Calculated properties

HISS gives GaN (under +6.75% shear between [1-100] and [11-20]) a lowest optical phonon at the zone centre (negative if imaginary) of 148.1 cm⁻¹. r2SCAN+D3(BJ) predicts that VW3Se7Te (P3m1, trigonal) has a lowest optical phonon at the zone centre (negative if imaginary) of 14.97 cm⁻¹. MACE-MPA-0 (machine-learned potential) predicts that Li2HgSiS3Te (Cm, monoclinic) has a lowest optical phonon at the zone centre (negative if imaginary) of 22.99 cm⁻¹. MEAM (force field) predicts that B2 CoAl (under +1.5% shear between [001] and [110]) has a lowest optical phonon at the zone centre (negative if imaginary) of 288.2 cm⁻¹. PET-OMat-S (machine-learned potential) predicts that Ir6Zn3ZrAl2 (Immm, orthorhombic) has a lowest optical phonon at the zone centre (negative if imaginary) of 77.20 cm⁻¹. r²SCAN predicts that Sc2RhAu (P4/mmm, tetragonal) has a lowest optical phonon at the zone centre (negative if imaginary) of 79.81 cm⁻¹. PET-OMat-S (machine-learned potential) gives tetragonal YC2 (biaxial ε_∥ = +1%, (001) plane) a lowest optical phonon at the zone centre (negative if imaginary) of 301.0 cm⁻¹. PET-OMAD-S (machine-learned potential) gives Zr3InN (Pmmm, orthorhombic) a lowest optical phonon at the zone centre (negative if imaginary) of 87.38 cm⁻¹.